Computed values

crystal  space group  theory  charge-current spin polarization P$_{j}$ [%]
Ti$_{2}$O$_{3}$F  Pmn2$_{1}$  r2SCAN+U  100